r2SCAN + transition-state theory run on an O vacancy in amorphous InGaZnO4 of low density (5.24 g/cm³), 168-atom sample no. 4 (remark: a learned potential made the glass; not checked against measurements) finished: log10 diffusion coefficient (cm²/s) of the defect with charge +2 at T = 100 °C = -23.5, log10 diffusion coefficient (cm²/s) of the defect with charge +2 at T = 200 °C = -19.2, log10 diffusion coefficient (cm²/s) of the defect with charge +2 at T = 300 °C = -16.4, log10 diffusion coefficient (cm²/s) of the defect with charge +2 at T = 400 °C = -14.5
HSE06 + transition-state theory with r2SCAN prefactors run on oxygen vacancy in amorphous indium–gallium–zinc oxide (In:Ga:Zn atomic ratio 3:2:1), simulation cell of 174 atoms, sample ID 2 (remark: a learned potential made the glass; not checked against measurements; the highest saddle's energy is only estimated; corrected for the glass's own relaxation) finished: log₁₀(D / cm² s⁻¹) at 100 °C for EF = E_CBM, including trapping at q = 0 = -20.7, log₁₀(D / cm² s⁻¹) at 200 °C for EF = E_CBM, including trapping at q = 0 = -16.3, log₁₀(D / cm² s⁻¹) at 300 °C for EF = E_CBM, including trapping at q = 0 = -13.5, log₁₀(D / cm² s⁻¹) at 400 °C for EF = E_CBM, including trapping at q = 0 = -11.6
DD-PBE0 + transition-state theory with r2SCAN prefactors run on V_O defect in amorphous In-Ga oxide, In/Ga = 1/5, simulation cell of 180 atoms, sample ID 8 (remark: a learned potential made the glass; not checked against measurements) finished: log₁₀(D / cm² s⁻¹) at 100 °C for EF = E_CBM, including trapping at q = 0 = -32.0, log₁₀(D / cm² s⁻¹) at 200 °C for EF = E_CBM, including trapping at q = 0 = -25.2, log₁₀(D / cm² s⁻¹) at 300 °C for EF = E_CBM, including trapping at q = 0 = -20.7, log₁₀(D / cm² s⁻¹) at 400 °C for EF = E_CBM, including trapping at q = 0 = -17.6
HSE06 + transition-state theory with r2SCAN prefactors run on V_O defect in amorphous Ga-Zn oxide, Ga/Zn = 1/5, simulation cell of 150 atoms, sample ID 1 (remark: a learned potential made the glass; not checked against measurements) finished: log10 diffusion coefficient (cm²/s) of the defect with charge +2 at T = 100 °C = -21.5, log10 diffusion coefficient (cm²/s) of the defect with charge +2 at T = 200 °C = -17.3, log10 diffusion coefficient (cm²/s) of the defect with charge +2 at T = 300 °C = -14.6, log10 diffusion coefficient (cm²/s) of the defect with charge +2 at T = 400 °C = -12.6
DD-PBE0 + transition-state theory with r2SCAN prefactors run on H_i defect in amorphous In-Ga oxide, cation ratio In:Ga = 1:1, simulation cell of 180 atoms, sample ID 2 (remark: a learned potential made the glass; the activation energy is too high, to judge by measurements) finished: log10 diffusion coefficient (cm²/s) of the defect with charge +1 at T = 100 °C = -18.9, log10 diffusion coefficient (cm²/s) of the defect with charge +1 at T = 200 °C = -15.1, log10 diffusion coefficient (cm²/s) of the defect with charge +1 at T = 300 °C = -12.6, log10 diffusion coefficient (cm²/s) of the defect with charge +1 at T = 400 °C = -10.9
r2SCAN + transition-state theory run on H_i defect in amorphous In-Ga oxide, cation ratio In:Ga = 3:1, simulation cell of 180 atoms, sample ID 6 (remark: a learned potential made the glass; the activation energy is too high, to judge by measurements) finished: log10 diffusion coefficient (cm²/s) of the defect with charge +1 at T = 100 °C = -16.0, log10 diffusion coefficient (cm²/s) of the defect with charge +1 at T = 200 °C = -13.1, log10 diffusion coefficient (cm²/s) of the defect with charge +1 at T = 300 °C = -11.2, log10 diffusion coefficient (cm²/s) of the defect with charge +1 at T = 400 °C = -9.9
HSE06 (relaxed in HSE06) + transition-state theory with r2SCAN prefactors run on V_O defect in amorphous Ga-Zn oxide, Ga/Zn = 1/1, simulation cell of 162 atoms, sample ID 4 (remark: a learned potential made the glass; not checked against measurements; corrected for the glass's own relaxation) finished: log₁₀(D / cm² s⁻¹) at 100 °C for EF = E_CBM, including trapping at q = 0 = -29.3, log₁₀(D / cm² s⁻¹) at 200 °C for EF = E_CBM, including trapping at q = 0 = -23.2, log₁₀(D / cm² s⁻¹) at 300 °C for EF = E_CBM, including trapping at q = 0 = -19.2, log₁₀(D / cm² s⁻¹) at 400 °C for EF = E_CBM, including trapping at q = 0 = -16.3
DD-PBE0 + transition-state theory with r2SCAN prefactors run on H interstitial in amorphous In-Ga-Zn-O (In:Ga:Zn = 1:1:2), simulation cell of 162 atoms, sample ID 2 (remark: a learned potential made the glass; the activation energy is too high, to judge by measurements) finished: log₁₀(D / cm² s⁻¹) at 100 °C for EF = E_CBM, including trapping at q = -1 = -23.6, log₁₀(D / cm² s⁻¹) at 200 °C for EF = E_CBM, including trapping at q = -1 = -18.9, log₁₀(D / cm² s⁻¹) at 300 °C for EF = E_CBM, including trapping at q = -1 = -15.7, log₁₀(D / cm² s⁻¹) at 400 °C for EF = E_CBM, including trapping at q = -1 = -13.5
HSE06 (relaxed in HSE06) + transition-state theory with r2SCAN prefactors run on H interstitial in amorphous In-Ga-Zn-O (In:Ga:Zn = 4:2:3), simulation cell of 168 atoms, sample ID 2 (remark: a learned potential made the glass; the activation energy is too high, to judge by measurements) finished: log10 diffusion coefficient (cm²/s) of the defect with charge +1 at T = 100 °C = -20.8, log10 diffusion coefficient (cm²/s) of the defect with charge +1 at T = 200 °C = -16.5, log10 diffusion coefficient (cm²/s) of the defect with charge +1 at T = 300 °C = -13.8, log10 diffusion coefficient (cm²/s) of the defect with charge +1 at T = 400 °C = -11.8
HSE06 (relaxed in HSE06) + transition-state theory with r2SCAN prefactors run on H interstitial in amorphous In-Ga-Zn-O (In:Ga:Zn = 5:1:6), simulation cell of 162 atoms, sample ID 7 (remark: a learned potential made the glass; the activation energy is too high, to judge by measurements) finished: log10 diffusion coefficient (cm²/s) of the defect with charge +1 at T = 100 °C = -16.4, log10 diffusion coefficient (cm²/s) of the defect with charge +1 at T = 200 °C = -13.3, log10 diffusion coefficient (cm²/s) of the defect with charge +1 at T = 300 °C = -11.2, log10 diffusion coefficient (cm²/s) of the defect with charge +1 at T = 400 °C = -9.8
r2SCAN + transition-state theory run on O vacancy in a-In2O3, simulation cell of 180 atoms, sample ID 2 (remark: a learned potential made the glass; not checked against measurements; corrected for the glass's own relaxation) finished: log10 diffusion coefficient (cm²/s) of the defect with charge +2 at T = 100 °C = -17.4, log10 diffusion coefficient (cm²/s) of the defect with charge +2 at T = 200 °C = -14.2, log10 diffusion coefficient (cm²/s) of the defect with charge +2 at T = 300 °C = -12.0, log10 diffusion coefficient (cm²/s) of the defect with charge +2 at T = 400 °C = -10.6
HISS + transition-state theory with r2SCAN prefactors run on V_O defect in amorphous Ga-Zn oxide, Ga/Zn = 5/1, simulation cell of 174 atoms, sample ID 1 (remark: a learned potential made the glass; not checked against measurements; corrected for the glass's own relaxation; a lower path may be missing) finished: log₁₀(D / cm² s⁻¹) at 100 °C for EF = E_CBM, including trapping at q = 0 = -44.0, log₁₀(D / cm² s⁻¹) at 200 °C for EF = E_CBM, including trapping at q = 0 = -35.1, log₁₀(D / cm² s⁻¹) at 300 °C for EF = E_CBM, including trapping at q = 0 = -29.2, log₁₀(D / cm² s⁻¹) at 400 °C for EF = E_CBM, including trapping at q = 0 = -25.1
HISS + transition-state theory with r2SCAN prefactors run on interstitial H in amorphous In-Ga-Zn oxide (In:Ga:Zn = 1:3:2), 168-atom sample no. 1 (remark: a learned potential made the glass; the activation energy is too high, to judge by measurements; the highest saddle's energy is only estimated) finished: log₁₀(D / cm² s⁻¹) at 100 °C for EF = E_CBM, including trapping at q = -1 = -20.7, log₁₀(D / cm² s⁻¹) at 200 °C for EF = E_CBM, including trapping at q = -1 = -16.6, log₁₀(D / cm² s⁻¹) at 300 °C for EF = E_CBM, including trapping at q = -1 = -13.9, log₁₀(D / cm² s⁻¹) at 400 °C for EF = E_CBM, including trapping at q = -1 = -12.0
HSE06 (relaxed in HSE06) + transition-state theory with r2SCAN prefactors run on V_O defect in amorphous In-Zn oxide, In/Zn = 5/1, simulation cell of 174 atoms, sample ID 1 (remark: a learned potential made the glass; not checked against measurements) finished: log₁₀(D / cm² s⁻¹) at 100 °C for EF = E_CBM, including trapping at q = 0 = -18.0, log₁₀(D / cm² s⁻¹) at 200 °C for EF = E_CBM, including trapping at q = 0 = -14.7, log₁₀(D / cm² s⁻¹) at 300 °C for EF = E_CBM, including trapping at q = 0 = -12.4, log₁₀(D / cm² s⁻¹) at 400 °C for EF = E_CBM, including trapping at q = 0 = -10.9
HSE06 + transition-state theory with r2SCAN prefactors run on H interstitial in amorphous In-Ga-Zn-O (In:Ga:Zn = 10:1:1), mean over samples (remark: a learned potential made the glass; the activation energy is too high, to judge by measurements) finished: log₁₀(D / cm² s⁻¹) at 100 °C for EF = E_CBM, including trapping at q = -1 = -20.3, log₁₀(D / cm² s⁻¹) at 200 °C for EF = E_CBM, including trapping at q = -1 = -16.2, log₁₀(D / cm² s⁻¹) at 300 °C for EF = E_CBM, including trapping at q = -1 = -13.5, log₁₀(D / cm² s⁻¹) at 400 °C for EF = E_CBM, including trapping at q = -1 = -11.7
r2SCAN + transition-state theory run on oxygen vacancy in amorphous indium–gallium–zinc oxide (In:Ga:Zn atomic ratio 1:3:6), simulation cell of 154 atoms, sample ID 4 (remark: a learned potential made the glass; not checked against measurements; corrected for the glass's own relaxation) finished: log10 diffusion coefficient (cm²/s) of the defect with charge +2 at T = 100 °C = -15.2, log10 diffusion coefficient (cm²/s) of the defect with charge +2 at T = 200 °C = -12.2, log10 diffusion coefficient (cm²/s) of the defect with charge +2 at T = 300 °C = -10.2, log10 diffusion coefficient (cm²/s) of the defect with charge +2 at T = 400 °C = -8.9